Computed values

At the PET-OMat-S (machine-learned potential) level, intermetallic TaTiRh2Cu8 in P-4m2, #115 shows a ΔH_mix relative to TaRhCu4 (F-43m) and TiRhCu4 (F-43m) of -1.458 meV/atom.